Calculated properties

r²SCAN+rVV10 predicts that a free-standing (110) film of 8 cation layers cut from monoclinic (P21/c) Hf0.5Zr0.5O2 (Hf and Zr in alternate planes, at -1.5% biaxial strain, bare) (remark: not checked against measurements) has a spacing between cation layers 7 and 8 (counted from the face with the higher vacuum level) of 1.314 Å.

r²SCAN+rVV10 gives a free-standing (100) film of 8 cation layers cut from tetragonal (P42/nmc) ZrO2 (indexed on a 3.6 × 3.6 × 5.2 Å cell, with 3 × (O replaced by NH) on each face per 37 Å² cell) (remark: not checked against measurements; it may have no barrier to the lower form; sensitive to the arrangement of H; only metastable) a spacing between cation layers 7 and 8 (counted from the face with the higher vacuum level) of 1.527 Å.

r²SCAN+rVV10 predicts that a free-standing (101) slab of polar orthorhombic (Pca21) HfO₂ with 8 cation layers (P ∥ c, Cl⁻(ads) on the P+ face and H⁺(ads) on the P− face, 1 of each per 36 Å² cell) (remark: not checked against measurements) has a spacing between cation layers 7 and 8 (counted from the polarization's positive face) of 1.614 Å.